[PBEsol] CuZnHgBSe₄ (I-4): E_f = -0.27 eV per atom
[r2SCAN] Ba₃SrSbBr₅ (Imm2): E_f = -2.31 eV per atom
[LDA] BaGeF₄ (Amm2) (remark: doubtful: it includes the strain energy of another functional's geometry): E_f = -3.15 eV per atom
[HSE06] Ba₃CaSn₂Bi₂ (Fmmm): E_f = -0.70 eV per atom
[HSE06] Y₃OsZn₂ (P4/mmm): E_f = -0.35 eV per atom
[r2SCAN] L12 CrNi₃: E_f = 0.02 eV per atom
[PET-OMat-S (machine-learned potential)] Sr₃SeTe₂ (Immm): E_f = -1.84 eV per atom
[PET-OMAD-S (machine-learned potential)] HfTaC₂ (Pmmn): E_f = -0.90 eV per atom